Formula	Symmetry	System	Functional	Remark	Result
ordered HgSe₀.₅Te₀.₅(1 0 0) surface	P-4m2, #115	15.7 Å thick film	r2SCAN	-	E_surf 0.16 J/m2
Mg₁₄ZrAl	Amm2, #38	Cd-on-Mg substitution (site 7 of 7), dopant: Cd, 7.14%	PBEsol	-	lattice parameter a 10.13 angstrom; unit-cell parameter b 6.102 angstrom; unit-cell parameter c 11.16 angstrom; average bond length at the dopant site (12 nearest neighbors) 3.123 angstrom; volume change per atom -1.120 %
HfZr₂SnS₈	P3m1, #156	Cl-on-S substitution (site 1 of 8), 1/24 substitution	MACE-MPA-0+D3(BJ) (machine-learned potential)	-	substitutional energy -0.25 eV
BaGdO3	R-3c	(10-10) surface, 3.6 Å film	HSE12s	-	net magnetization 1.20 μB/atom
CaPt₃P	Pm, #6	-	rev-vdW-DF2	-	density of states N(E) averaged over approximately E_F ± 0.4 eV 0.449 states/eV per atom
VCu₃Ru₅	Imm2, #44	-	MACE-MPA-0 (machine-learned potential)	-	bulk modulus 212 GPa
Ni₄Al(0 0 1) surface	Imma, #74	5.9 Å thick film	HSE06	doubtful: the cells may be in different spin or electronic states, so their differences needn't come from the stated change	density of states N(E) averaged over approximately E_F ± 0.2 eV 0.275 states/eV per atom; spin polarisation of the electronic states near the Fermi level -9.98 %; maximum local spin moment 0.980 Bohr magnetons
Ag₃AsO₄ (silver orthoarsenate)	P-43n, #218	Ni-on-As substitution, 1/4 substitution	HSE06	-	density of states N(E) averaged over approximately E_F ± 0.4 eV 0.180 states/eV per atom; spin polarisation of the electronic states near the Fermi level -95.81 %; net spin magnetic moment per cell 5 Bohr magnetons; maximum local spin moment 2.007 Bohr magnetons
Hf₆CoP₂	P31m, #157	Nb-on-Hf substitution (14-fold site), 1/18 substitution	r2SCAN	-	density of states N(E) averaged over approximately E_F ± 0.4 eV 0.635 states/eV per atom
Sr₅Si₄	-	(010) surface slab, ≈7 Å thick, Sr → Ca substitution at the outermost Sr sites	PBEsol	-	E_vac − E_F 3.29 eV
CsAgS₃	C2/c, #15	-	HSE06	-	enthalpy of formation -0.50 eV atom⁻¹
Ba₄SbBr₅(0 1 0) surface	C2/m, #12	4.9 Å thick film	PBEsol	-	electron affinity 2.63 eV
PdAu2Zn2	R-3m	neutral Au vacancy, 35-atom cell, from the pure elements	OFR2	doubtful: it includes the strain energy of another functional's geometry	E_f 0.76 eV
InFeF₃	Pm-3m, #221	Pb-on-In substitution, 1/8 substitution	r2SCAN	doubtful: the cells may be in different spin or electronic states, so their differences needn't come from the stated change	substitutional energy -0.04 eV
MgV₂Ir₃(1 1 0) surface	P4/mmm, #123	9.9 Å thick film	r2SCAN	-	E_surf 2.50 J/m2
Ti₃V₂CN₄	I4mm, #107	neutral vacancy on the Ti sublattice (site 3 of 3), 50 atoms per supercell	r2SCAN	-	mean radial displacement of the defect's first coordination shell (positive outward) 0.043 angstrom; maximum host-atom displacement 0.137 angstrom
MgCrAlO₄ spinel	Imma, #74	-	PBEsol	-	ρ 4.037 g/cm3; ⟨d_NN⟩ 1.915 angstrom; lattice parameter a 5.688 angstrom; unit-cell parameter b 5.698 angstrom; unit-cell parameter c 8.493 angstrom; mean Cr–neighbor distance (4 nearest neighbors) 1.902 angstrom
ordered MoS₀.₅SeTe₀.₅	C2/m, #12	-	PET-MAD-S 1.6+D3(BJ) (machine-learned potential)	-	bulk modulus 39 GPa
ordered In₀.₇₅Ga₀.₂₅Te₀.₂₅Se₀.₇₅	Pmn2₁, #31	-	r2SCAN+D3(BJ)-ATM	-	calculated largest E_g near the Fermi energy 0.857 eV; calculated highest occupied to lowest unoccupied eigenvalue gap 0.857 eV
Ca₂Mn₂O₂SSe	P1, #1	neutral vacancy on the Se sublattice, 32 atoms per supercell	r2SCAN+rVV10	-	calculated largest E_g near the Fermi energy 1.709 eV; calculated highest occupied to lowest unoccupied eigenvalue gap 1.709 eV
PdSeICl	P-1, #2	free-standing 2D crystal, layer number N = 1	HSEsol	-	electron affinity 4.48 eV
Al4PAsSb2	P3m1	(11-20) surface, 10.3 Å film	EV93	-	VBM depth below vacuum 4.68 eV
AgInSe2	R-3m	Bi substituting for Se, 7.14% Bi	optB88-vdW	-	density of states N(E) averaged over approximately E_F ± 0.4 eV 0.350 states/eV per atom
VMo₄Ir₅(1 0 1) surface	P4/mmm, #123	10.8 Å thick film	HISS	doubtful: it includes the strain energy of another functional's geometry	E_surf 3.54 J/m2